{"formula": "tetragonal ZnNiGeO4", "sg": "P4122, #91", "xc": "r2SCAN+U", "298 K rms displacement ⟨u_c²⟩^(1/2) of oxygen atoms [Å]": 0.068, "root mean square atomic displacement (O, ⊥ c, 298 K) [Å]": 0.066}